Simulation summary

According to LDA, hexagonal InFeO3 (P63/mmc) (at 6 GPa) (remark: not the ground state) has a calculated energy gap of 0.00 eV.
At the r²SCAN level, Zr2Ir3Al2 (R-3m) shows a formation energy of -0.90 eV atom⁻¹.
At the vdW-DF-cx level, Zn$_3$CdGa$_2$P$_2$N$_8$ (P1, no. 1) shows an orientationally averaged effective hole mass (harmonic average) of 1.047 m0.
According to GGA-PBEsol, InGa3Sb2As2 (P3m1) (remark: without LO-TO splitting) has a highest phonon wavenumber at q = 0 (without LO–TO splitting) of 246 1/cm.